Computed values

According to HSE06, Nb on Hf's site next to S on O's site in monoclinic HfO2 [P21/c] (charge -1, spin 1, on the O site with 3 Hf at a mean 2.08 Å, about C1 symmetry, nucleus: O with 2 Hf at 2.02 to 2.05 Å and 1 Nb at 2.16 Å, 2.16 Å from the atom with the most spin) has an a_iso(¹⁷O) of 2.00 MHz, an anisotropic part b of the ¹⁷O hyperfine interaction (A∥ = a_iso + 2b) of -1.49 MHz, a ∫(ρ↑ − ρ↓) dV over the atom's Voronoi cell of 0.058 electrons, an integrated s spin density inside the atomic PAW sphere of -0.001 electrons and a l = 1 component of the spin population in the atom's PAW sphere of 0.008 electrons.
At the HSE06 level, the V(Al)-Mg(Al) complex in theta-Al2O3 (charge -1, spin 3/2, on the Al site with 4 O at a mean 1.77 Å and the Al site with 6 O at a mean 1.93 Å, about Cs symmetry, nucleus: O with 3 Al at 1.89 to 1.91 Å and 1 O at 2.17 Å, 5.57 Å from the atom with the most spin) (remark: the ground state is unsure) shows an a_iso(¹⁷O) of -10.7 MHz, an anisotropic part b of the ¹⁷O hyperfine interaction (A∥ = a_iso + 2b) of -29.6 MHz, an oxygen-17 quadrupole coupling constant (QCC) of -8.34 MHz, a nuclear quadrupole coupling asymmetry η of 0.26, a ∫(ρ↑ − ρ↓) dV over the atom's Voronoi cell of 0.540 electrons and an integrated s spin density inside the atomic PAW sphere of 0.008 electrons.
According to DD-PBE0 on HSE06 geometries, the N(O)-Ca(Y) complex in bixbyite Y2O3 (charge +1, spin 1/2, on the Y site with 6 O at a mean 2.28 Å, about C1 symmetry, nucleus: O with 1 N at 1.39 Å, 1 Ca at 2.32 Å and 2 Y at 2.44 to 2.52 Å, 1.39 Å from the atom with the most spin) has an a_iso(¹⁷O) of -22.0 MHz, an anisotropic part b of the ¹⁷O hyperfine interaction (A∥ = a_iso + 2b) of -36.8 MHz, an oxygen-17 quadrupole coupling constant (QCC) of -11.5 MHz and a ∫(ρ↑ − ρ↓) dV over the atom's Voronoi cell of 0.204 electrons.
According to DD-PBE0 on HSE06 geometries, the P(Si)-N(O) complex in HfSiO4 [I4_1/amd, tetragonal] (charge +1, spin 1/2, about Cs symmetry, nucleus: O with 1 P at 1.54 Å and 2 Hf at 2.18 to 2.42 Å, 2.42 Å from the atom with the most spin) has an a_iso(¹⁷O) of 0.40 MHz, an anisotropic part b of the ¹⁷O hyperfine interaction (A∥ = a_iso + 2b) of -3.49 MHz, an oxygen-17 quadrupole coupling constant (QCC) of -5.42 MHz and a ∫(ρ↑ − ρ↓) dV over the atom's Voronoi cell of 0.018 electrons.
According to DD-PBE0 on HSE06 geometries, the H(i)-Mg(Hf) complex in ordered Hf0.5Zr0.5O2 [Pc, monoclinic] (polar orthorhombic phase, Hf and Zr in alternate (001) planes, charge 0, spin 1/2, about C1 symmetry, nucleus: O with 2 Zr at 2.05 to 2.14 Å and 1 Hf at 2.15 Å, 2.78 Å from the atom with the most spin) (remark: this charge is never the stable one) has an a_iso(¹⁷O) of -5.13 MHz, an anisotropic part b of the ¹⁷O hyperfine interaction (A∥ = a_iso + 2b) of -4.38 MHz, an oxygen-17 quadrupole coupling constant (QCC) of 2.18 MHz and a ∫(ρ↑ − ρ↓) dV over the atom's Voronoi cell of 0.023 electrons.
According to PBEsol on HSE06 geometries, Os on Ga's site in β-Ga2O3 [C2/m] (charge +2, spin 3/2, on the Ga site with 6 O at a mean 2.00 Å, about Cs symmetry, nucleus: O with 2 Ga at 1.90 to 2.06 Å and 1 Os at 1.92 Å, 1.92 Å from the atom with the most spin, mean of 2 alike) has an a_iso(¹⁷O) of -3.08 MHz, an anisotropic part b of the ¹⁷O hyperfine interaction (A∥ = a_iso + 2b) of -6.00 MHz, an oxygen-17 quadrupole coupling constant (QCC) of 4.40 MHz and a ∫(ρ↑ − ρ↓) dV over the atom's Voronoi cell of 0.204 electrons.
According to r2SCAN on HSE06 geometries, Cd on Si's site in α-quartz SiO2 [P3221] (charge +1, spin 3/2, about C1 symmetry, nucleus: O with 1 Si at 1.67 Å, with the most spin) (remark: a lower, rearranged state exists; in a test radical the isotropic part was over 25% off the all-electron value) has an a_iso(¹⁷O) of -43.0 MHz and an anisotropic part b of the ¹⁷O hyperfine interaction (A∥ = a_iso + 2b) of -39.9 MHz.
At the PBEsol on HSE06 geometries level, the V(O)-B(Mg) complex in B1 MgO (charge +2, spin 1/2, about Cs symmetry, nucleus: O with 6 Mg at 2.08 to 2.13 Å, 3.67 Å from the atom with the most spin) shows an a_iso(¹⁷O) of -15.4 MHz, an anisotropic part b of the ¹⁷O hyperfine interaction (A∥ = a_iso + 2b) of -2.40 MHz, an oxygen-17 quadrupole coupling constant (QCC) of -0.60 MHz and a ∫(ρ↑ − ρ↓) dV over the atom's Voronoi cell of 0.017 electrons.
According to r2SCAN on HSE06 geometries, a Tc(Ti) center in rutile (TiO2) (charge +2, spin 1/2, about C2 symmetry, nucleus: O with 3 Ti at 1.90 to 2.04 Å, 3.57 Å from the atom with the most spin, mean of 2 alike) (remark: in a test radical the isotropic part was over 25% off the all-electron value) has an a_iso(¹⁷O) of -0.07 MHz and an anisotropic part b of the ¹⁷O hyperfine interaction (A∥ = a_iso + 2b) of -0.64 MHz.
According to PBEsol on HSE06 geometries, an Ir(In) center in bixbyite In2O3 [Ia-3, cubic] (charge +1, spin 1/2, on the In site with 6 O at a mean 2.18 Å, about Ci symmetry, nucleus: O with 1 Ir at 2.01 Å and 3 In at 2.21 to 2.29 Å, 2.01 Å from the atom with the most spin, mean of 2 alike) has an a_iso(¹⁷O) of -2.21 MHz, an anisotropic part b of the ¹⁷O hyperfine interaction (A∥ = a_iso + 2b) of -7.46 MHz, an oxygen-17 quadrupole coupling constant (QCC) of -3.82 MHz and a ∫(ρ↑ − ρ↓) dV over the atom's Voronoi cell of 0.051 electrons.
According to PBEsol on HSE06 geometries, Al on Ge's site next to N on O's site in rutile GeO2 [P42/mnm] (charge +1, spin 1/2, about C1 symmetry, nucleus: O with 3 Ge at 1.85 to 1.92 Å, 2.5 Å from the atom with the most spin) (remark: this charge is never the stable one) has an a_iso(¹⁷O) of -4.80 MHz, an anisotropic part b of the ¹⁷O hyperfine interaction (A∥ = a_iso + 2b) of -4.59 MHz, an oxygen-17 quadrupole coupling constant (QCC) of 7.38 MHz and a ∫(ρ↑ − ρ↓) dV over the atom's Voronoi cell of 0.025 electrons.
At the r2SCAN on HSE06 geometries level, a Rh(Zn) center in wurtzite ZnO (charge +1, spin 1, about C3v symmetry, nucleus: O with 3 Zn at 2.01 Å and 1 Rh at 2.07 Å, 2.07 Å from the atom with the most spin) (remark: in a test radical the isotropic part was over 25% off the all-electron value) shows an a_iso(¹⁷O) of -1.06 MHz and an anisotropic part b of the ¹⁷O hyperfine interaction (A∥ = a_iso + 2b) of 1.70 MHz.